Calculations on BaTi4Se8 [R-3m, no. 166] with r2SCAN yield a width of the magnon spectrum of 454 meV. Calculations on VCr3Ir4 [I4/mmm] with r²SCAN + SOC yield a m_orb(Ir) for M ∥ c of 0.007 Bohr magnetons and an Ir orbital magnetic moment (spin quantization axis along a) of 0.020 Bohr magnetons. With r2SCAN, we obtain for Y3Al2Si2 [Immm, no. 71] a plasma frequency of 2.49 eV, a Fermi-surface rms average of vF of 4.07 ×10⁵ m/s, a bulk resistivity × electron mean free path of 35.7 ×10⁻¹⁶ Ω m², a lowest free-carrier plasma energy of 1.36 eV, a plasma frequency along the direction where it is highest of 3.55 eV and an electrical resistivity times electron mean free path (ρ·λ) for transport along the best axis of 18.9 ×10⁻¹⁶ Ω m². With r²SCAN + SOC, we obtain for Ti2Cr [Cmcm, no. 63] a magnetocrystalline anisotropy constant of 0.12 MJ/m³ and an E_MAE of 0.037 meV per magnetic atom. With r²SCAN+rVV10, we obtain for KAuHfTe3 [P21/m, no. 11] an electric field gradient (EFG) Vzz at gold nuclei of 4.88 ×10²¹ V/m² and an Au-site field-gradient asymmetry parameter of 0.65. Calculations on FePd3Zn2 [P4/mmm, no. 123] with r²SCAN + SOC yield a m_orb(Fe) for M ∥ c of 0.079 Bohr magnetons and a Fe orbital magnetic moment (spin quantization axis along a) of 0.049 Bohr magnetons. With r2SCAN, we obtain for RhTiRuSe4 [Cm, no. 8] a T_Curie of 23 K, a TMF of 30 K and a paramagnetic Curie–Weiss temperature of 30 K. With r²SCAN + SOC, we obtain for MgFeSn2 [Cmcm, no. 63] a magnetocrystalline anisotropy constant of 0.12 MJ/m³ and an E_MAE of 0.058 meV per magnetic atom. Calculations on Sc2IrPtAl4 [Amm2, no. 38] with r2SCAN yield an electric field gradient (EFG) Vzz at iridium nuclei of -5.73 ×10²¹ V/m², an Ir-site field-gradient asymmetry parameter of 0.83, a magnitude of CQ(Ir) of 113 MHz, a maximum iridium nuclear quadrupole resonance (NQR) frequency of 62.8 MHz, an electric field gradient (EFG) Vzz at platinum nuclei of 11.7 ×10²¹ V/m² and a Pt-site field-gradient asymmetry parameter of 0.53. With r²SCAN+rVV10 with HSE06 band edges, we obtain for NbN(100)/BiOI monolayer (remark: this method failed a lab check: a barrier's change between two contacts, against spectra) an n-type Schottky barrier height of -0.882 eV. With r2SCAN, we obtain for the 197Au Mössbauer spectrum of Sc4AuSbO [Cmcm, no. 63] a ΔEQ(Au) of 0.89 mm/s, an electric field gradient (EFG) Vzz at gold nuclei of 8.40 ×10²¹ V/m² and an Au-site field-gradient asymmetry parameter of 0.13. Calculations on Sc2(CN2)3 [R-3c, no. 167] (at 300 K) with r2SCAN yield a frequency below which phonons contribute 90% of κL in 100 nm grains of 245 1/cm. Calculations on Sc2MnGe2 [P4/mbm, no. 127] with r²SCAN + SOC yield a m_orb(Mn) for M ∥ c of 0.019 Bohr magnetons and a Mn orbital magnetic moment (spin quantization axis along a) of 0.010 Bohr magnetons. With HSE06 + SOC, we obtain for electron transport in tetradymite-type Sb2Te2Se [R-3m, no. 166] a maximum power factor per unit relaxation time (PF/τ) for Seebeck magnitudes ≥ 100 μV/K at 600 K of 12 ×10¹⁰ W/(m K² s). Calculations on tin on the indium site (Sn_In) in ZnInGaO4 [R3m, no. 160] with r²SCAN with HSE06 band edges (remark: further charges may be stable) yield a (0/+1) CTL above the VBM of 2.98 eV. With r²SCAN + SOC, we obtain for Ca2CrAsO6 [P21/m, no. 11] a magnetocrystalline anisotropy constant of 0.0092 MJ/m³ and an E_MAE of 0.0061 meV per magnetic atom. Calculations on the a-Al0.9Sr0.1O1.45/Si interface with r2SCAN (remark: a learned potential made the glass; this method failed its lab check) yield a density of the dielectric of 3.064 g cm⁻³ and an optical dielectric constant of the insulator of 2.660. Calculations on Sr8PdAu2 [C2/m, no. 12] with r2SCAN yield a magnitude of CQ(Au) of 154 MHz and a maximum gold nuclear quadrupole resonance (NQR) frequency of 78.3 MHz. With MS2, we obtain for ZrCl3 [P63/mcm, no. 193] an enthalpy of formation of -1.9 eV atom⁻¹. Measurements on ZrCl3 (trigonal, P-3m1) find a formation enthalpy of -714.2 kJ/mol (298 K). With r²SCAN+rVV10, we obtain for the 189Os Mössbauer spectrum of C6H18O6OsP3S6 [C2/c, no. 15] an Os Mössbauer quadrupole coupling constant e²qQ of -21.27 mm/s, an electric field gradient (EFG) Vzz at osmium nuclei of -29.9 ×10²¹ V/m² and an Os-site field-gradient asymmetry parameter of 0.07. With r²SCAN+rVV10, we obtain for Cs2Rb3AuP2 [P63/mmc, no. 194] an electric field gradient (EFG) Vzz at gold nuclei of -62.7 ×10²¹ V/m² and an Au-site field-gradient asymmetry parameter of 0.00. Calculations on a hydrogen vacancy defect (Vac_H) in C16H14N4O6 [P21/c, no. 14] (site 4e at 0.29 0.14 0.99, in equilibrium with the phases into which the crystal would decompose) with r²SCAN+rVV10 with HSE06 band edges (remark: further charges may be stable) yield a defect formation energy E^f for a mid-gap Fermi level of 1.80 eV. Calculations on O on F's site in Ba2InO3F [P4/nmm] (in the growth that favours it most) with r²SCAN with HSE06 band edges yield a defect formation energy E^f for a mid-gap Fermi level of -0.58 eV. Calculations on ordered Mg0.5Hg0.5S [Pmc21, no. 26] with r2SCAN yield a √⟨u²⟩ per Cartesian component for Mg at 298 K of 0.123 Å, a √⟨u²⟩ per Cartesian component for Hg at 298 K of 0.163 Å and a √⟨u²⟩ per Cartesian component for S at 298 K of 0.120 Å.